## amorphous InGaZnO4 (cooled at 3 K/ps), O atom (bonded to 1 In and 3 Ga; 3.57 Å from the defect) at an O vacancy holding two H (charge 0; as two H on metals; the missing O was bonded to 3 In and 1 Zn; nearest metals Zn at 1.9 Å, In at 2.2 Å, In at 2.2 Å, In at 2.3 Å and Ga at 3.1 Å)
HSE06 on r²SCAN geometries results
remark: such values missed their lab check; a learned potential made the glass
quadrupole coupling C_Q of ¹⁷O: -3.07 MHz